formula, system, functional, remark, "segregation energy relative to the equivalent site in bulk CuAl2 (negative if bound), most stable site [eV]"
θ-CuAl2 (101)[010] STGB containing Ag substituted for Cu, boundary loaded with 1.08 solute atoms per nm², DFT-r2SCAN, not checked against measurements; a lower structure of the clean boundary exists, -0.23